Computed values

crystal & space group & theory & formation energy [eV/atom] \\
\hline
LaLuSeS$_2$ & Pnma, No. 62 & DFT-PBE & -2.08 \\
Li$_6$BeON$_2$ & R$\bar{3}$m, No. 166 & DFT-HSE06 & -0.98 \\